Crystal  Symmetry  Case  Method  Drude plasma energy (along c) [eV]  Resistivity times mean free path, ρλ (mean over directions) [10⁻¹⁶ Ω m²]  Resistivity times mean free path, ρλ (in the basal plane) [10⁻¹⁶ Ω m²]  Resistivity times mean free path, ρλ (along c) [10⁻¹⁶ Ω m²]
AgVTe2  R-3m, #166  lattice fixed to that of AgSbTe2  DFT-PBEsol  1.822  24.64  20.66  40.15